First-principles data

Compound; Symmetry; Case; Functional; Remark; EA [eV]
Sr6GaN5; P63/mcm; (0001) surface, ending in half a plane of Sr over GaN3, from the bulk band edges; r²SCAN; The ionisation energy lies outside the usual range, so it may be wrong; 0.9
BeZnSn2As4; I-42m; (101) surface, ending in half a plane of Zn over As, from the bulk band edges; r²SCAN; -; 4.4
CuAu-type InGaAs2; -; (0 0 1) slab, terminated by a half layer of Ga, with As beneath, from the bulk band edges; r2SCAN+rVV10; -; 4.5
alpha-PbO2-type ZnF2; -; (0 1 0) slab, terminated by 2 F, with Zn beneath, from the bulk band edges; r²SCAN; -; 3.9